Calculated properties

[vdW-DF] AlCoCuIr (F-43m): density of states within about 0.2 eV of the Fermi energy = 1.059 states/eV per atom, average electron speed at the Fermi level = 2.670 10⁵ m/s, spin polarization ratio near the Fermi energy = -66.17 %, largest local spin magnetic moment μ_spin = 0.970 Bohr magnetons